Computed values

formula & space group & system & method & remark & square-wire resistivity at 295 K (5 nm wide) [μΩ cm] & square-wire resistivity at 295 K (10 nm wide) [μΩ cm] & square-wire resistivity at 295 K (20 nm wide) [μΩ cm] \\
\hline
hexagonal Cu$_3$Sn & P6$_3$/mmc & (11-20) top surface, current along [0001], single crystal with fully diffuse surfaces & r2SCAN + a Boltzmann size-effect model & not checked against measurements; its bulk resistivity comes from a calculation that missed its lab check & 23.6 & 14.9 & 10.4 \\